Relaxed structures from a DFT study of Al on Si's site next to Bi on Si's site in Si (Fd-3m)

They can include metastable forms and reference structures, such as a clean host or a free molecule. Learned potentials proposed many of the starting structures, and made any amorphous part.

A periodic cell (AlBiSi254), relaxed in HSE06:
256
Lattice="-10.8781 10.8781 10.8781 10.8781 -10.8781 10.8781 10.8781 10.8781 -10.8781" pbc="T T T"
Si 9.517 9.519 -9.519
Si 10.875 8.159 -8.156
Si 8.159 10.879 -8.16
Si 9.516 6.798 -6.797
Si 10.878 5.457 -5.418
Si 8.158 8.159 -5.438
Si 4.077 4.078 -4.077
Si 9.515 4.079 -4.076
Si 14.956 4.078 -4.077
Si 6.8 6.795 -4.08
Si 12.237 6.811 -4.064
Si 9.522 9.517 -4.08
Si 6.83 12.233 -4.111
Si 5.488 13.606 -2.768
Si 5.425 2.72 -2.706
Si 10.876 2.719 -2.72
Si 16.317 2.719 -2.717
Si 2.718 5.437 -2.72
Si 8.158 5.437 -2.716
Si 13.597 5.44 -2.717
Si 5.44 8.152 -2.72
Si 10.879 8.166 -2.709
Si 8.165 10.875 -2.722
Si 4.219 12.117 -1.5
Si 4.071 1.36 -1.351
Si 9.517 1.36 -1.36
Si 14.954 1.361 -1.36
Si 1.36 4.08 -1.356
Si 6.797 4.078 -1.358
Si 12.239 4.076 -1.36
Si 17.675 4.077 -1.358
Si 4.078 6.796 -1.359
Si 9.527 6.79 -1.359
Si 14.955 6.797 -1.358
Si 6.823 9.494 -1.364
Si 0.001 0.001 0.003
Si 5.439 0.002 0
Si 10.883 0.005 -0.002
Si 16.311 0.006 0.001
Si 2.716 2.721 0.004
Si 8.158 2.718 0
Si 13.594 2.716 -0.001
Si -0.002 5.439 0.001
Si 5.439 5.437 0.001
Si 10.883 5.433 0.001
Si 16.303 5.425 0
Si 8.173 8.142 0.003
Si 2.718 8.154 0.002
Si 5.474 10.837 0.01
Bi 2.69 13.569 0.029
Si 4.081 -1.356 1.362
Si 14.951 -1.355 1.359
Si 9.53 -1.348 1.362
Si 1.36 1.36 1.359
Si 6.798 1.361 1.36
Si 12.238 1.36 1.36
Si 17.676 1.36 1.359
Si -1.361 4.08 1.36
Si 4.076 4.08 1.359
Si 9.522 4.074 1.359
Si 14.949 4.071 1.36
Si 1.357 6.797 1.363
Si 6.811 6.784 1.361
Si 12.237 6.799 1.359
Si 4.095 9.489 1.371
Si 9.519 9.518 1.359
Si 6.806 12.24 1.358
Si 1.361 17.684 1.358
Si 4.219 15.098 1.481
Al 1.152 12.031 1.567
Si 5.441 -2.713 2.723
Si 10.879 -2.718 2.719
Si 16.307 -2.712 2.719
Si 2.716 0.001 2.719
Si 8.159 0.002 2.719
Si 13.594 0.001 2.719
Si 0.005 2.721 2.715
Si 5.433 2.719 2.714
Si 10.879 2.717 2.719
Si 16.317 2.719 2.718
Si -2.72 5.439 2.719
Si 2.719 5.439 2.721
Si 8.165 5.429 2.719
Si 13.597 5.44 2.718
Si 5.457 8.138 2.719
Si 0 8.163 2.719
Si 10.878 8.16 2.718
Si -2.715 10.879 2.719
Si 8.159 10.875 2.723
Si 2.785 10.797 2.801
Si 5.474 13.588 2.762
Si -0.082 13.664 2.801
Si 2.709 16.353 2.761
Si 4.083 -4.055 4.104
Si 9.522 -4.078 4.081
Si 1.36 -1.359 4.08
Si 6.8 -1.356 4.081
Si 12.238 -1.36 4.079
Si 17.678 -1.361 4.075
Si -1.349 1.358 4.068
Si 4.073 1.361 4.075
Si 9.517 1.36 4.079
Si 14.959 1.358 4.076
Si -4.077 4.078 4.077
Si 1.359 4.08 4.08
Si 6.79 4.079 4.071
Si 12.235 4.081 4.076
Si -1.358 6.801 4.077
Si 4.079 6.796 4.083
Si 9.516 6.8 4.075
Si -4.078 9.521 4.077
Si 1.375 9.479 4.118
Si 6.798 9.516 4.082
Si 4.095 12.227 4.109
Si -1.399 12.253 4.119
Si -4.083 14.957 4.083
Si 1.349 14.973 4.109
Si 5.44 -5.438 5.446
Si 16.314 -5.441 5.439
Si 8.158 -2.72 5.439
Si 13.594 -2.736 5.424
Si 0.001 0.001 5.438
Si 5.428 0.001 5.432
Si 10.875 -0.003 5.438
Si 16.319 -0.003 5.433
Si -2.7 2.721 5.42
Si 2.718 2.72 5.439
Si 8.141 2.717 5.424
Si 13.596 2.719 5.43
Si -5.437 5.442 5.435
Si 0 5.439 5.44
Si 5.437 5.436 5.439
Si 10.875 5.442 5.433
Si -2.718 8.161 5.437
Si 8.159 8.158 5.44
Si -5.439 10.879 5.44
Si 0 10.879 5.435
Si 2.718 13.596 5.444
Si 2.716 -2.704 5.456
Si 2.717 8.126 5.472
Si 5.457 10.879 5.46
Si -2.753 13.596 5.472
Si 9.527 -6.8 6.808
Si 6.8 -4.078 6.803
Si 12.236 -4.095 6.787
Si 4.078 -1.351 6.808
Si 9.516 -1.362 6.8
Si 14.961 -1.385 6.774
Si 1.36 1.36 6.799
Si 6.783 1.359 6.787
Si 12.239 1.362 6.792
Si -1.357 4.078 6.797
Si 4.078 4.077 6.801
Si 9.493 4.083 6.774
Si 14.956 4.079 6.787
Si -4.078 6.8 6.798
Si 1.358 6.777 6.821
Si 6.794 6.8 6.798
Si 12.232 6.831 6.767
Si -1.358 9.521 6.797
Si 4.079 9.515 6.802
Si 9.516 9.523 6.798
Si -4.102 12.237 6.821
Si 1.357 12.235 6.8
Si 6.811 12.237 6.814
Si 10.878 -2.74 8.141
Si 8.137 0.001 8.14
Si 13.587 -0.042 8.123
Si 10.836 2.71 8.124
Si 13.606 5.488 8.11
Si 10.883 -8.159 8.165
Si 8.158 -5.442 8.161
Si 5.436 -2.719 8.16
Si 2.718 0.006 8.165
Si 0.001 2.719 8.158
Si 5.437 2.719 8.158
Si -2.716 5.442 8.156
Si 2.719 5.426 8.172
Si 8.151 5.44 8.158
Si -5.437 8.163 8.156
Si 0 8.158 8.159
Si 5.437 8.159 8.162
Si 10.875 8.165 8.156
Si -8.159 10.88 8.158
Si -2.72 10.879 8.159
Si 2.719 10.877 8.159
Si 8.165 10.879 8.169
Si 12.117 4.22 9.378
Si 9.522 -9.517 9.524
Si 9.514 -4.082 9.519
Si 1.361 -1.355 9.524
Si 6.795 -1.363 9.519
Si 12.227 -1.389 9.503
Si 9.488 1.349 9.503
Si -1.356 1.358 9.517
Si 4.08 1.361 9.522
Si -4.068 4.079 9.519
Si 1.359 4.071 9.527
Si 6.796 4.078 9.52
Si -6.8 6.811 9.519
Si -1.357 6.801 9.52
Si 4.078 6.797 9.521
Si 9.493 6.824 9.515
Si -4.077 9.521 9.519
Si 1.359 9.518 9.518
Si 6.79 9.527 9.519
Si 10.796 -0.081 10.812
Si 8.158 -8.158 10.88
Si 8.125 -2.752 10.881
Si 2.719 -2.719 10.88
Si 0 0.001 10.881
Si 5.439 -0.001 10.879
Si -2.711 2.719 10.879
Si 2.72 2.716 10.882
Si 8.153 2.718 10.88
Si 0.001 5.44 10.879
Si 5.437 5.44 10.879
Si -5.39 5.488 10.87
Si 10.836 5.475 10.888
Si -8.16 8.168 10.879
Si -2.7 8.178 10.877
Si 2.718 8.159 10.878
Si 8.141 8.174 10.881
Si 6.776 -4.101 12.239
Si 4.079 -1.36 12.238
Si 9.479 -1.399 12.223
Si 1.36 1.361 12.237
Si 6.797 1.357 12.241
Si -1.356 4.081 12.24
Si 4.08 4.076 12.237
Si 9.488 4.095 12.249
Si -4.048 6.831 12.243
Si 1.36 6.799 12.238
Si 6.783 6.811 12.239
Si 5.439 -2.72 13.598
Si 2.721 0.005 13.593
Si 0 2.717 13.597
Si 5.439 2.719 13.599
Si -2.714 5.442 13.601
Si 2.718 5.433 13.592
Si 8.137 5.457 13.597
Si 1.358 -1.348 14.946
Si 4.078 6.79 14.949
Si 4.078 -4.077 14.955
Si -1.36 1.36 14.958
Si 4.079 1.36 14.958
Si -4.055 4.083 14.982
Si 1.361 4.074 14.953
Si 2.72 -2.7 16.298
Si 0 0.002 16.316
Si -2.705 2.717 16.334
Si 2.719 2.718 16.317
Si 0.001 5.429 16.31
Si 4.078 -1.357 17.675
Si 1.359 1.361 17.677
Si 1.357 -1.356 20.395

A periodic cell (AlBiSi254), relaxed in DD-r2SCAN (8.5% exact exchange):
256
Lattice="-10.8755 10.8755 10.8755 10.8755 -10.8755 10.8755 10.8755 10.8755 -10.8755" pbc="T T T"
Si 9.514 9.517 -9.516
Si 10.871 8.157 -8.153
Si 8.156 10.876 -8.158
Si 9.513 6.797 -6.795
Si 10.875 5.456 -5.417
Si 8.155 8.157 -5.437
Si 4.075 4.077 -4.076
Si 9.511 4.078 -4.075
Si 14.952 4.077 -4.075
Si 6.797 6.793 -4.079
Si 12.233 6.809 -4.063
Si 9.519 9.514 -4.079
Si 6.828 12.23 -4.11
Si 5.486 13.602 -2.768
Si 5.423 2.719 -2.705
Si 10.873 2.718 -2.719
Si 16.312 2.718 -2.716
Si 2.717 5.436 -2.719
Si 8.156 5.436 -2.715
Si 13.592 5.438 -2.716
Si 5.438 8.149 -2.719
Si 10.875 8.163 -2.708
Si 8.162 10.872 -2.721
Si 4.219 12.112 -1.5
Si 4.069 1.359 -1.351
Si 9.514 1.36 -1.359
Si 14.949 1.361 -1.36
Si 1.359 4.079 -1.356
Si 6.794 4.077 -1.357
Si 12.235 4.075 -1.36
Si 17.67 4.076 -1.357
Si 4.076 6.795 -1.358
Si 9.524 6.789 -1.358
Si 14.951 6.796 -1.358
Si 6.821 9.491 -1.363
Si 0 0.001 0.003
Si 5.437 0.001 0.001
Si 10.879 0.005 -0.001
Si 16.306 0.006 0.001
Si 2.714 2.72 0.004
Si 8.155 2.718 0
Si 13.59 2.716 0
Si -0.003 5.438 0.001
Si 5.437 5.436 0.001
Si 10.88 5.432 0.001
Si 16.299 5.424 0
Si 8.17 8.139 0.003
Si 2.716 8.152 0.002
Si 5.472 10.833 0.01
Bi 2.689 13.566 0.028
Si 4.079 -1.356 1.362
Si 14.947 -1.355 1.359
Si 9.526 -1.348 1.361
Si 1.359 1.36 1.359
Si 6.796 1.36 1.36
Si 12.234 1.36 1.36
Si 17.671 1.36 1.359
Si -1.361 4.079 1.36
Si 4.074 4.079 1.359
Si 9.519 4.072 1.359
Si 14.945 4.07 1.36
Si 1.355 6.796 1.363
Si 6.808 6.782 1.361
Si 12.234 6.797 1.359
Si 4.093 9.487 1.371
Si 9.515 9.515 1.359
Si 6.803 12.237 1.358
Si 1.36 17.68 1.358
Si 4.218 15.095 1.482
Al 1.154 12.031 1.564
Si 5.439 -2.712 2.722
Si 10.876 -2.718 2.719
Si 16.302 -2.712 2.718
Si 2.715 0.001 2.718
Si 8.156 0.002 2.719
Si 13.59 0.001 2.718
Si 0.004 2.721 2.714
Si 5.43 2.718 2.714
Si 10.875 2.716 2.719
Si 16.312 2.719 2.718
Si -2.721 5.438 2.719
Si 2.717 5.438 2.721
Si 8.162 5.428 2.718
Si 13.593 5.438 2.718
Si 5.455 8.136 2.719
Si -0.001 8.161 2.719
Si 10.875 8.158 2.718
Si -2.716 10.876 2.719
Si 8.156 10.873 2.722
Si 2.783 10.795 2.8
Si 5.472 13.585 2.761
Si -0.082 13.659 2.8
Si 2.708 16.349 2.761
Si 4.081 -4.053 4.104
Si 9.519 -4.077 4.081
Si 1.359 -1.359 4.079
Si 6.797 -1.355 4.08
Si 12.234 -1.36 4.078
Si 17.673 -1.361 4.075
Si -1.349 1.358 4.067
Si 4.071 1.361 4.074
Si 9.514 1.36 4.078
Si 14.955 1.357 4.075
Si -4.077 4.077 4.076
Si 1.358 4.079 4.079
Si 6.787 4.078 4.07
Si 12.232 4.08 4.075
Si -1.359 6.798 4.077
Si 4.077 6.794 4.082
Si 9.513 6.798 4.075
Si -4.078 9.518 4.077
Si 1.373 9.478 4.117
Si 6.795 9.514 4.081
Si -1.399 12.25 4.117
Si 4.092 12.224 4.108
Si -4.083 14.954 4.082
Si 1.348 14.969 4.108
Si 5.438 -5.437 5.445
Si 16.309 -5.44 5.438
Si 8.155 -2.719 5.438
Si 13.59 -2.736 5.423
Si 0.001 0 5.437
Si 5.427 0.001 5.431
Si 10.871 -0.003 5.437
Si 16.315 -0.003 5.432
Si -2.701 2.72 5.418
Si 2.716 2.719 5.438
Si 8.138 2.716 5.423
Si 13.592 2.718 5.429
Si -0.001 5.438 5.439
Si 5.435 5.435 5.438
Si 10.871 5.44 5.432
Si -2.718 8.158 5.436
Si 8.156 8.156 5.439
Si -5.439 10.876 5.439
Si -0.001 10.876 5.434
Si 2.716 13.593 5.443
Si 2.715 -2.704 5.455
Si 2.715 8.125 5.47
Si 5.454 10.876 5.459
Si -2.753 13.592 5.47
Si 9.523 -6.798 6.806
Si 6.797 -4.077 6.802
Si 12.233 -4.093 6.786
Si 4.076 -1.351 6.806
Si 9.513 -1.361 6.798
Si 14.957 -1.385 6.773
Si 1.359 1.359 6.798
Si 6.781 1.359 6.785
Si 12.235 1.361 6.79
Si -1.358 4.077 6.795
Si 4.076 4.076 6.799
Si 9.489 4.082 6.773
Si 14.952 4.077 6.786
Si -4.078 6.799 6.796
Si 1.358 6.776 6.819
Si 6.791 6.799 6.797
Si 12.229 6.829 6.766
Si -1.359 9.518 6.796
Si 4.077 9.513 6.801
Si 9.513 9.52 6.796
Si -4.101 12.235 6.819
Si 1.355 12.232 6.799
Si 6.808 12.234 6.813
Si 10.875 -2.739 8.139
Si 8.135 0.001 8.139
Si 13.584 -0.042 8.121
Si 10.832 2.71 8.121
Si 13.601 5.487 8.108
Si 10.88 -8.157 8.163
Si 8.156 -5.441 8.159
Si 5.433 -2.719 8.159
Si 2.717 0.005 8.163
Si 0 2.719 8.157
Si 5.434 2.718 8.157
Si -2.716 5.44 8.154
Si 2.718 5.424 8.17
Si 8.148 5.439 8.156
Si -5.436 8.161 8.154
Si -0.001 8.156 8.157
Si 5.434 8.157 8.16
Si 10.871 8.163 8.155
Si -8.158 10.877 8.157
Si -2.721 10.876 8.157
Si 2.717 10.874 8.157
Si 8.162 10.877 8.167
Si 12.111 4.22 9.375
Si 9.519 -9.515 9.522
Si 9.511 -4.081 9.517
Si 1.359 -1.355 9.522
Si 6.793 -1.363 9.517
Si 12.223 -1.388 9.501
Si 9.486 1.349 9.501
Si -1.357 1.357 9.515
Si 4.078 1.361 9.52
Si -4.068 4.077 9.517
Si 1.358 4.07 9.524
Si 6.793 4.077 9.518
Si -6.799 6.809 9.517
Si -1.358 6.799 9.518
Si 4.076 6.795 9.519
Si 9.49 6.822 9.513
Si -4.077 9.519 9.517
Si 1.358 9.516 9.516
Si 6.787 9.525 9.517
Si 10.794 -0.081 10.811
Si 8.155 -8.156 10.877
Si 8.123 -2.751 10.878
Si 2.718 -2.719 10.877
Si 0 0.001 10.879
Si 5.437 -0.001 10.876
Si -2.711 2.718 10.877
Si 2.718 2.716 10.879
Si 8.151 2.718 10.877
Si 0 5.438 10.876
Si 5.434 5.438 10.877
Si -5.39 5.487 10.868
Si 10.832 5.473 10.885
Si -8.159 8.165 10.877
Si -2.701 8.176 10.875
Si 2.716 8.157 10.876
Si 8.138 8.172 10.879
Si 6.774 -4.1 12.236
Si 4.077 -1.36 12.235
Si 9.476 -1.398 12.221
Si 1.358 1.36 12.235
Si 6.795 1.357 12.238
Si -1.357 4.08 12.237
Si 4.078 4.075 12.234
Si 9.486 4.094 12.246
Si -4.048 6.829 12.241
Si 1.359 6.797 12.235
Si 6.781 6.809 12.236
Si 5.436 -2.719 13.594
Si 2.719 0.005 13.59
Si -0.001 2.716 13.594
Si 5.437 2.718 13.596
Si -2.714 5.44 13.598
Si 2.717 5.432 13.589
Si 8.135 5.456 13.594
Si 1.357 -1.348 14.943
Si 1.359 4.073 14.95
Si 4.076 6.789 14.946
Si 4.076 -4.076 14.951
Si -1.36 1.36 14.955
Si 4.077 1.36 14.955
Si -4.055 4.082 14.979
Si 5.439 -5.435 16.31
Si 2.719 -2.699 16.294
Si -0.001 0.002 16.313
Si -2.705 2.716 16.331
Si 2.718 2.718 16.314
Si 0 5.428 16.307
Si 4.076 -1.357 17.671
Si 1.358 1.36 17.674
Si 1.356 -1.356 20.39

A periodic cell (AlBiSi254), relaxed in r2SCAN:
256
Lattice="-10.8885 10.8885 10.8885 10.8885 -10.8885 10.8885 10.8885 10.8885 -10.8885" pbc="T T T"
Si 9.525 9.528 -9.528
Si 10.884 8.167 -8.163
Si 8.166 10.889 -8.168
Si 9.524 6.805 -6.803
Si 10.888 5.462 -5.423
Si 8.165 8.167 -5.443
Si 4.08 4.082 -4.081
Si 9.523 4.083 -4.08
Si 14.969 4.082 -4.08
Si 6.805 6.801 -4.084
Si 12.247 6.818 -4.067
Si 9.53 9.526 -4.084
Si 6.836 12.244 -4.115
Si 5.492 13.618 -2.771
Si 5.429 2.722 -2.708
Si 10.886 2.722 -2.722
Si 16.332 2.722 -2.72
Si 2.72 5.442 -2.722
Si 8.165 5.442 -2.719
Si 13.609 5.445 -2.72
Si 5.444 8.159 -2.723
Si 10.888 8.173 -2.712
Si 8.172 10.885 -2.724
Si 4.225 12.126 -1.503
Si 4.074 1.361 -1.353
Si 9.526 1.361 -1.361
Si 14.967 1.362 -1.361
Si 1.361 4.084 -1.357
Si 6.802 4.082 -1.359
Si 12.249 4.08 -1.361
Si 17.691 4.081 -1.359
Si 4.081 6.803 -1.36
Si 9.535 6.796 -1.36
Si 14.968 6.804 -1.359
Si 6.829 9.502 -1.365
Si 0 0.001 0.003
Si 5.443 0.001 0.001
Si 10.892 0.005 -0.001
Si 16.325 0.006 0.001
Si 2.717 2.723 0.004
Si 8.165 2.721 0
Si 13.606 2.719 0
Si -0.003 5.444 0.001
Si 5.444 5.442 0.001
Si 10.893 5.438 0.001
Si 16.318 5.431 0
Si 8.18 8.149 0.003
Si 2.72 8.162 0.002
Si 5.479 10.846 0.01
Bi 2.689 13.58 0.031
Si 4.084 -1.357 1.363
Si 14.965 -1.357 1.36
Si 9.538 -1.349 1.363
Si 1.36 1.361 1.361
Si 6.804 1.362 1.361
Si 12.249 1.362 1.361
Si 17.692 1.361 1.361
Si -1.363 4.084 1.361
Si 4.079 4.084 1.36
Si 9.531 4.077 1.36
Si 14.962 4.075 1.361
Si 1.357 6.804 1.364
Si 6.816 6.79 1.363
Si 12.248 6.805 1.361
Si 4.098 9.498 1.372
Si 9.527 9.527 1.361
Si 6.811 12.251 1.36
Si 1.361 17.701 1.36
Si 4.225 15.114 1.485
Al 1.151 12.041 1.57
Si 5.446 -2.715 2.725
Si 10.889 -2.721 2.722
Si 16.321 -2.715 2.721
Si 2.718 0.001 2.721
Si 8.166 0.002 2.722
Si 13.606 0.001 2.722
Si 0.004 2.724 2.717
Si 5.437 2.721 2.717
Si 10.888 2.719 2.722
Si 16.332 2.722 2.721
Si -2.724 5.444 2.722
Si 2.72 5.444 2.724
Si 8.172 5.434 2.721
Si 13.609 5.445 2.721
Si 5.461 8.146 2.722
Si -0.001 8.17 2.722
Si 10.888 8.167 2.721
Si -2.72 10.889 2.722
Si 8.166 10.886 2.725
Si 2.787 10.807 2.804
Si 5.479 13.601 2.765
Si -0.082 13.676 2.804
Si 2.712 16.369 2.765
Si 4.086 -4.058 4.109
Si 9.53 -4.082 4.085
Si 1.36 -1.36 4.084
Si 6.805 -1.357 4.085
Si 12.249 -1.362 4.083
Si 17.694 -1.363 4.079
Si -1.351 1.36 4.072
Si 4.076 1.362 4.079
Si 9.526 1.362 4.083
Si 14.972 1.359 4.08
Si -4.082 4.082 4.081
Si 1.36 4.084 4.084
Si 6.795 4.082 4.075
Si 12.246 4.085 4.08
Si -1.36 6.807 4.082
Si 4.082 6.802 4.087
Si 9.524 6.807 4.079
Si -4.083 9.529 4.082
Si 1.374 9.489 4.123
Si 6.803 9.525 4.086
Si 4.098 12.239 4.113
Si -1.401 12.264 4.123
Si -4.088 14.971 4.087
Si 1.349 14.987 4.113
Si 16.328 -5.446 5.444
Si 8.165 -2.723 5.444
Si 13.606 -2.74 5.429
Si 0.001 0.001 5.444
Si 5.433 0.001 5.438
Si 10.884 -0.003 5.444
Si 16.334 -0.003 5.438
Si -2.704 2.723 5.425
Si 2.72 2.722 5.445
Si 8.148 2.719 5.429
Si 13.609 2.721 5.436
Si -0.001 5.444 5.445
Si 5.441 5.441 5.444
Si 10.884 5.447 5.438
Si -2.722 8.168 5.443
Si 8.165 8.166 5.445
Si -5.446 10.889 5.445
Si -0.001 10.889 5.441
Si 2.72 13.609 5.449
Si 5.444 -5.443 5.452
Si 2.718 -2.707 5.462
Si 2.718 8.134 5.477
Si 5.461 10.889 5.465
Si -2.756 13.608 5.477
Si 9.535 -6.806 6.814
Si 6.805 -4.082 6.81
Si 12.247 -4.098 6.794
Si 4.081 -1.352 6.814
Si 9.524 -1.363 6.806
Si 14.974 -1.387 6.78
Si 1.361 1.361 6.806
Si 6.789 1.36 6.793
Si 12.25 1.363 6.799
Si -1.359 4.082 6.803
Si 4.08 4.081 6.807
Si 9.5 4.087 6.78
Si 14.97 4.082 6.794
Si -4.083 6.807 6.804
Si 1.359 6.783 6.828
Si 6.8 6.807 6.805
Si 12.243 6.838 6.773
Si -1.361 9.529 6.805
Si 4.082 9.524 6.809
Si 9.524 9.532 6.804
Si -4.106 12.249 6.828
Si 1.357 12.247 6.807
Si 6.816 12.249 6.821
Si 10.888 -2.742 8.149
Si 8.145 0.001 8.149
Si 13.6 -0.042 8.131
Si 10.845 2.713 8.131
Si 13.617 5.494 8.117
Si 10.893 -8.167 8.173
Si 8.165 -5.447 8.169
Si 5.44 -2.722 8.169
Si 2.72 0.006 8.173
Si 0 2.722 8.167
Si 5.441 2.722 8.166
Si -2.719 5.447 8.164
Si 2.721 5.431 8.18
Si 8.158 5.446 8.166
Si -5.443 8.171 8.164
Si -0.001 8.166 8.167
Si 5.441 8.167 8.17
Si 10.884 8.173 8.164
Si -8.168 10.89 8.166
Si -2.724 10.889 8.167
Si 2.72 10.887 8.167
Si 8.172 10.89 8.177
Si 12.124 4.226 9.385
Si 9.531 -9.526 9.534
Si 9.523 -4.086 9.528
Si 1.361 -1.357 9.534
Si 6.801 -1.364 9.528
Si 12.238 -1.39 9.512
Si -1.359 1.359 9.526
Si 4.083 1.362 9.531
Si 9.497 1.351 9.512
Si -4.073 4.082 9.529
Si 1.36 4.075 9.536
Si 6.801 4.082 9.529
Si -6.807 6.817 9.529
Si -1.359 6.807 9.529
Si 4.08 6.804 9.53
Si 9.501 6.831 9.524
Si -4.082 9.53 9.529
Si 1.36 9.527 9.528
Si 6.795 9.537 9.529
Si 10.806 -0.081 10.824
Si 8.165 -8.166 10.89
Si 8.132 -2.755 10.891
Si 2.721 -2.722 10.89
Si 0 0.001 10.892
Si 5.443 -0.001 10.889
Si -2.714 2.721 10.89
Si 2.722 2.719 10.892
Si 8.16 2.721 10.89
Si 0 5.445 10.889
Si 5.441 5.445 10.89
Si -5.396 5.493 10.881
Si 10.845 5.48 10.898
Si -8.168 8.175 10.89
Si -2.704 8.186 10.888
Si 2.72 8.166 10.889
Si 8.148 8.182 10.892
Si 4.082 -1.361 12.25
Si 9.487 -1.4 12.235
Si 1.36 1.362 12.249
Si 4.083 4.08 12.249
Si 6.782 -4.105 12.251
Si 6.803 1.358 12.253
Si -1.359 4.085 12.252
Si 9.497 4.099 12.26
Si -4.052 6.838 12.255
Si 1.361 6.805 12.25
Si 6.789 6.818 12.251
Si 5.443 -2.723 13.611
Si 2.723 0.005 13.606
Si 0 2.719 13.61
Si 5.443 2.722 13.612
Si -2.717 5.447 13.614
Si 2.72 5.438 13.605
Si 8.145 5.462 13.61
Si 4.081 -4.081 14.969
Si 1.358 -1.349 14.96
Si -1.362 1.362 14.973
Si 4.082 1.361 14.972
Si -4.059 4.087 14.998
Si 1.361 4.077 14.968
Si 4.081 6.796 14.963
Si 5.446 -5.441 16.329
Si 2.722 -2.702 16.313
Si -0.001 0.002 16.332
Si 2.721 2.721 16.333
Si 0 5.434 16.326
Si -2.708 2.719 16.351
Si 4.081 -1.358 17.692
Si 1.36 1.362 17.694
Si 1.358 -1.357 20.414
